DFT results

TeSe2 (space group P1); r2SCAN+rVV10; electrons per atom (filled shells, Te 5s): 1.9; band centre from the valence band top (filled shells, Te 5s): -11.19 eV; electrons per atom (filled shells, Te 5p): 3.9; band centre from the valence band top (filled shells, Te 5p): -3.07 eV; electrons per atom (filled shells, Se 4p): 4.1; band centre from the valence band top (filled shells, Se 4p): -3.32 eV
CaNiSi2 (space group R-3m); r2SCAN; states at the Fermi level: 0.27 per eV per atom
monoclinic C6H11NO4 (space group C2); r2SCAN+rVV10; mean Bader charge (C): 0.69 e; mean Bader charge (H): 0.18 e; mean Bader charge (O): -1.24 e; mean Bader charge (N): -1.18 e
trigonal Y9Mg3C2 (space group P-3m1); r2SCAN; elastic constant (C11): 101 GPa; elastic constant (C12): 36.7 GPa; elastic constant (C13): 23.7 GPa; elastic constant (C33): 112 GPa; elastic constant (C44): 22.1 GPa; elastic constant (C14): -15.2 GPa